Computed values

Task: estimate the DD-RSH-CAM result for an As-on-Ge substitution in orthorhombic GeS2 (Fdd2, #43) (Wyckoff site 8a, x = 0, y = 0, z = 0).
Answer: (0/+1) CTL above the VBM 2.25 eV, (0/+1) CTL below the CBM 2.12 eV, (-1/0) CTL above the VBM 2.61 eV and (-1/0) CTL below the CBM 1.77 eV

Task: estimate the r2SCAN+rVV10 result for a (011) slab of orthorhombic CsTbSiS4 (P212121, #19) (top layer S (out of 3 S), then half a plane of Tb, S, Si, 2 S (out of 3 S) and Cs) (remark: 4f levels left out).
Answer: occupied surface-state energy referenced to the valence band top 0.29 eV and average surface stress (fxx + fyy)/2 (positive in tension) 0.1 N/m